DFT results

Measurements on Al2SiO5 (Pnnm) find a band gap of 9.2 eV (andalusite, 300 K, normal-incidence specular reflectance). At the WC level, andalusite (Al2SiO5) shows a calculated max. energy gap near E_F of 5.093 eV and a calculated energy gap between occupied and unoccupied states of 5.093 eV.